β-silicon nitride (P6_3/m), Na_i, charge +1, no free-carrier scattering, 1e20 defects/cm³, averaged over directions; r2SCAN + T-matrix and Boltzmann transport (remark: this method missed its lab check on dopants that give free carriers; the defect's scattering is probably a little low; this method makes the pure crystal's conductivity far too high; rough, as an atom is too loosely held to be harmonic); defect contribution to the thermal resistivity at 300 K: 1.8 m K/kW